| crystal | space group | case | method | remark | result |
|---|---|---|---|---|---|
| stannite copper zinc tin selenide | - | under biaxial strain of +1.5% in the (100) plane | DFT-LDA | - | energy relative to the unstrained cell 2.099 meV/atom; mean in-plane stress, positive in tension 1.000 GPa |
| ordered PbSe0.25S0.75 | Pm-3m | under biaxial strain of +1.2% in the (001) plane | DFT (PBE) | - | energy relative to the unstrained cell 3.223 meV/atom; mean in-plane stress, positive in tension 1.518 GPa |
| ordered InTe0.25Se0.375S0.375 | P3m1 | uniaxial strain ε = -0.8% along [1-100] | PET-MAD-S 1.6+D3(BJ) (machine-learned potential) | - | energy relative to the unstrained cell 0.336 meV/atom; uniaxial stress, positive in tension -0.454 GPa |
| mercury dibromide | P42/nmc | under biaxial strain of -3% in the (001) plane | DFT-LDA | - | energy relative to the unstrained cell 3.170 meV/atom; mean in-plane stress, positive in tension -0.562 GPa |
| ZrW3TiC5 | R3m | -2.4% biaxial strain in the (0001) plane | DFT (PBEsol) | doubtful | energy relative to the unstrained cell 18.34 meV/atom |
| MoTe2 | - | sheet, -0.5% biaxial strain in its plane | DFT (PBEsol) | - | energy relative to the unstrained cell 0.768 meV/atom; mean in-plane stress, positive in tension -0.573 N/m |
| ordered Mn2In0.5Al0.5B2 | Cmmm | under +2.25% shear between [001] and [100] | PET-OMat-S (machine-learned potential) | - | energy relative to the unstrained cell 2.091 meV/atom; shear stress 3.044 GPa |
| hcp osmium | - | +3% equibiaxial strain in (11-20), other strain components zero | SevenNet-l3i5 (machine-learned potential) | - | energy relative to the unstrained cell 65.89 meV/atom; mean in-plane stress, positive in tension 22.49 GPa |
| wurtzite CdSe | P63mc | +3% uniaxial strain along [0001] | DFT (PBE) | - | energy relative to the unstrained cell 4.825 meV/atom; uniaxial stress, positive in tension 1.739 GPa |
| copper silver oxide (CuAg7O4) | R-3m | under biaxial strain of -1% in the (10-10) plane | BLYP+D3(BJ) | - | energy relative to the unstrained cell 0.010 meV/atom; mean in-plane stress, positive in tension 0.001 GPa |
| InAlPSb | R3m | +2.4% biaxial strain in the (0001) plane | DFT (PBEsol) | - | energy relative to the unstrained cell 10.13 meV/atom; mean in-plane stress, positive in tension 2.459 GPa |
| hafnium platinum sulfide (HfPtS4) | - | ultrathin sheet, in-plane strain: +1%, biaxial | DFT (PBEsol) | - | energy relative to the unstrained cell 1.546 meV/atom; mean in-plane stress, positive in tension 0.817 N/m |
| ordered Rb0.5K0.5LaTe2 | C2/m | uniaxial strain ε = +1.5% along [001] | DFT (PBE) | - | energy relative to the unstrained cell 0.988 meV/atom; uniaxial stress, positive in tension 0.534 GPa |
| Ru7Ni3 intermetallic | Amm2 | under biaxial strain of -1.6% in the (100) plane | PET-OMat-S (machine-learned potential) | - | energy relative to the unstrained cell 11.84 meV/atom; mean in-plane stress, positive in tension -9.564 GPa |
| cesium hafnium sulfide (Cs2HfS3) | P21/m | under uniaxial strain of -2.25% in the [001] direction, other dimensions fixed | DFT (PBEsol) | - | energy relative to the unstrained cell 2.714 meV/atom; uniaxial stress, positive in tension -1.293 GPa |
| SnSi5C6 | P3m1 | uniaxial strain ε = -3% along [11-20] | DFT-LDA | - | energy relative to the unstrained cell 13.37 meV/atom; uniaxial stress, positive in tension -13.22 GPa |
| Si2N2O | Cmc21 | +2% uniaxial strain along [010] | SevenNet-0 (machine-learned potential) | - | energy relative to the unstrained cell 3.298 meV/atom; uniaxial stress, positive in tension 4.348 GPa |
| ordered Cd0.75Hg0.25S0.25Te0.75 | Pm | under biaxial strain of +0.5% in the (100) plane | DFT (PBEsol) | - | energy relative to the unstrained cell 0.295 meV/atom; mean in-plane stress, positive in tension 0.370 GPa |
| ordered W0.5Mo0.5N | Imm2 | uniaxial strain ε = +2.4% along [010] | MACE-MPA-0 (machine-learned potential) | - | energy relative to the unstrained cell 14.33 meV/atom; uniaxial stress, positive in tension 19.26 GPa |
| InAuS3 | C2/c | -2.4% biaxial strain in the (100) plane | PET-OMAD-S (machine-learned potential) | - | energy relative to the unstrained cell 5.000 meV/atom; mean in-plane stress, positive in tension -1.614 GPa |
| FeNi7 intermetallic | Cmmm | uniaxial strain ε = -2.4% along [001] | PET-OMat-S (machine-learned potential) | - | energy relative to the unstrained cell 5.569 meV/atom; uniaxial stress, positive in tension -7.112 GPa |
| ordered Ga0.5In0.5P0.5Sb0.5 | R3m | uniaxial strain ε = -0.8% along [0001] | PET-MAD-S 1.6 (machine-learned potential) | - | energy relative to the unstrained cell 0.533 meV/atom; uniaxial stress, positive in tension -0.798 GPa |
| Ti8CN3 | C222 | under biaxial strain of +2.4% in the (001) plane | PET-MAD-S 1.6 (machine-learned potential) | - | energy relative to the unstrained cell 13.74 meV/atom; mean in-plane stress, positive in tension 7.034 GPa |
| calcium lead telluride (CaPbTe2) | P4/mmm | +2.4% equibiaxial strain in (001), other strain components zero | PET-MAD-S 1.6 (machine-learned potential) | - | energy relative to the unstrained cell 12.52 meV/atom; mean in-plane stress, positive in tension 2.315 GPa |